crystal & symmetry & case & experiment & theory & result \\
\hline
Mg2GeS4 & Pnma & - & - & r2SCAN+rVV10 & calculated bandgap 2.71 eV \\
Ga4Bi3As & P-43m, No. 215 & (211) slab & - & r2SCAN+rVV10 & surface energy γ 0.67 J m⁻² \\
CuAlSeS & I212121, No. 24 & - & - & Boltzmann equation in r2SCAN & coherence fraction κ_C/(κ_P + κ_C) at 300 K from r2SCAN BTE calculations 2.36 %; highest-to-lowest directional ratio of lattice thermal conductivity κ_l at 300 K obtained by solving the BTE with r2SCAN force constants 1.05; lattice thermal conductivity along the least conductive direction at 300 K (r2SCAN) 5.03 W/(m K); mean fractional phonon linewidth at T = 300 K from r²SCAN Boltzmann transport calculations 2.72 %; lattice thermal conductivity (κ_xx + κ_yy + κ_zz)/3 at 300 K (r2SCAN, BTE) 5.16 W/(m K) \\
ScNiP & Pnma, No. 62 & (210) slab, spin-restricted & - & DFT-r2SCAN & electron work function 3.77 eV \\
HfO2 & Pca21 & - & HfO2 (phase not stated): formation enthalpy -3.8476 eV/atom & r2SCAN+rVV10 & formation energy from the elements -3.85 eV/atom \\
Tb5SbTe5 & C2/m, No. 12 & - & - & r2SCAN with the coupling to phonons & Sommerfeld constant γ from r2SCAN 10.05 mJ/(mol K²) \\
Hg2In5Te2 & Cmce & (100) surface & - & r2SCAN+rVV10 & surface energy γ 0.40 J m⁻² \\
MnPt5 & Cmmm, No. 65 & - & - & DFT-r2SCAN & magnetization M 0.86 μ_B/atom \\
Tb7Cu3Te12 & P31m & - & - & DFT-r2SCAN & formation energy from the elements -1.33 eV/atom \\
Sr3Ga2O6 & I4/mmm & - & - & DFT-HSE06 & calculated bandgap 2.86 eV \\
KRuAs & P4/nmm & - & - & rev-vdW-DF2 & volume per atom 23.0 Å³ per atom \\
langasite-type BNGS & - & - & - & DFT-HSE06 & volume per atom 14.3 Å³ per atom \\
Ba2Zn7F18 & P-1, No. 2 & - & - & DFT-r2SCAN & formation energy from the elements -2.97 eV/atom \\
LiPt7 & Fm-3m & - & - & r2SCAN, from the optical spectrum & free-carrier plasma energy 7.03 eV \\
ZrTa2C3 & P-3m1 & spin-orbit: if heavy & - & Eliashberg theory (on r2SCAN's linear response, with PBEsol's spin-orbit correction) & superconducting T_c within the isotropic approximation to Eliashberg theory 6.4 K; anisotropic Migdal–Eliashberg critical temperature T_c (r²SCAN, SOC-corrected where applicable) 6.4 K; dimensionless e-ph coupling constant 0.69; α²F-weighted log-average phonon energy from r2SCAN, including any correction for SOC 25.6 meV; electronic heat capacity coefficient calculated with r2SCAN, after any correction for spin-orbit interaction 6.42 mJ/(mol K²); intrinsic London penetration depth from r²SCAN, with any correction for spin-orbit coupling 40 nm \\
Lu3S4 & Cmmm, No. 65 & - & - & DFT-r2SCAN & modulus of elasticity in shear 52 GPa; Young's modulus 127 GPa \\
Sc3Te2Se2 & C2/m, No. 12 & - & - & the Boltzmann equation for a metal (on r2SCAN's electron-phonon coupling, with PBEsol's spin-orbit correction) & electron MFP at 300 K (r²SCAN, incl. SOC correction if any) 7.8 nm; resistivity due to electron-phonon scattering at 300 K 40.32 micro-ohm cm; line resistivity at 8 nm linewidth and 300 K (square cross-section, r2SCAN with any spin-orbit coupling correction) 53.0 micro-ohm cm; Drude momentum relaxation time of electrons at 300 K in r2SCAN, with any spin-orbit coupling correction included 14.8 fs; resistivity along the most resistive direction divided by that along the least resistive (r²SCAN, any spin-orbit correction included) 1.84; lowest principal value of ρ_e-ph at 300 K from r2SCAN with any correction for spin-orbit interaction 31.21 micro-ohm cm \\
MgNi2Sn2 & P-3m1, No. 164 & spin-orbit: if heavy & - & the Boltzmann equation for a metal (on r2SCAN's electron-phonon coupling, with PBEsol's spin-orbit correction) & resistivity due to electron-phonon scattering at 300 K 8.71 micro-ohm cm; lowest principal value of ρ_e-ph at 300 K from r2SCAN with any correction for spin-orbit interaction 6.21 micro-ohm cm; resistivity along the most resistive direction divided by that along the least resistive (r²SCAN, any spin-orbit correction included) 1.76; electron MFP at 300 K (r²SCAN, incl. SOC correction if any) 23.3 nm; Drude momentum relaxation time of electrons at 300 K in r2SCAN, with any spin-orbit coupling correction included 27.7 fs; line resistivity at 8 nm linewidth and 300 K (square cross-section, r2SCAN with any spin-orbit coupling correction) 16.9 micro-ohm cm \\
CaAu2Al & Pnma, No. 62 & - & - & G0W0@r2SCAN & G0W0 electron lifetime at 2 eV 7.7 fs; G0W0 electron inelastic mean free path at 2 eV 3.4 nm; G0W0 electron inelastic mean free path at 5 eV 0.5 nm; hot-hole lifetime at 2 eV (G0W0) 5.3 fs; inelastic scattering length of holes at 2 eV in the G0W0 approximation 3.3 nm \\
InAsTe3 & P21/m & - & - & DFT-HSE06 & calculated direct gap E_g^dir 0.25 eV; calculated band gap with SOC 0.25 eV; D_calc 4.34 g/cm3; E_compound − E_competing phases 100 meV/atom \\
full-Heusler Co2MnGa & - & - & - & r2SCAN+DMFT at 600 K with a fixed double counting, paramagnetic, with an assumed rate for phonons & DMFT resistivity at 600 K 182 micro-ohm cm; DMFT Seebeck coefficient at 600 K 3.7 uV/K \\
ScPd & Fm-3m, No. 225 & - & - & DFT-r2SCAN & spin polarization P of the electric current (P < 0 for minority spin) 0.00 %; lowest Drude plasma frequency in any crystal direction 5.46 eV; maximum directional plasma frequency ω_p,max 5.46 eV; ρλ product 9.5 10⁻¹⁶ Ω m²; ρλ along the best axis 9.5 10⁻¹⁶ Ω m²; ρ × λ (worst-case axis) 9.5 10⁻¹⁶ Ω m² \\
Mg2ZrO4 & P4122 & - & - & r2SCANh & volume per atom 11.7 Å³ per atom \\
TaRu2 & Pnma, No. 62 & (111) slab & - & DFT-r2SCAN & electron work function 3.98 eV \\